Computed values

With HSE06, we obtain for a rhodium-on-aluminum substitution (Rh_Al) in InAl3As4 (indium aluminum arsenide) (P-43m) (an ordered alloy) a most positive thermodynamically stable charge state of 1 e and a lower limit of the stable charge states of -2 e.